DFT results

At the PBEsol level, Ir on the Rh site (IrRh) in Sc4Rh2CoZn (No. 166) (1 of 8 replaced) shows a substitution energy of -0.20 eV. According to HSE06, Ti on the Hf site (TiHf) in L21 HfNi2Sn (1 of 8 replaced) has a substitution energy of 0.29 eV. At the PBEsol level, Cl on the O site (ClO) in CuSO4 (No. 112) (1 of 16 replaced) shows a substitution energy of 0.72 eV. At the r2SCAN level, Bi on the Mg site (BiMg) in ordered Mg0.25Cd0.5Hg0.25S (No. 6) (1 of 4 replaced) shows a substitution energy of 4.17 eV. At the r2SCAN+rVV10 level, Co substituting for Pt (4-fold site) in Ca2TiPt3Si4 (C222) (1 in 9) shows a substitution energy of 2.17 eV. At the r2SCAN+D3(BJ) level, Bi on the Mg site (Bi_Mg) in MgV2O4 (No. 141) (1 of 4 replaced) (remark: not the ground state) shows a substitution energy of 5.47 eV. At the PET-OMat-S+D3(BJ) (machine-learned potential) level, potassium replacing rubidium in CsRbBr2F2 (I4mm, #107) (1 in 5) shows a substitution energy of 0.05 eV. At the BEEF-vdW level, vanadium on the Ti site in K2HTiF7 (No. 11) (1 of 4 replaced) (remark: doubtful: it includes the strain energy of another functional's geometry) shows a substitution energy of 2.87 eV.